Simulation summary

* La2NiCu (space group P21/m): r²SCAN shortest interatomic distance involving Ni 2.664 Å
* monoclinic Ni5Ti (space group C2/m): r²SCAN shortest interatomic distance involving Ni 2.461 Å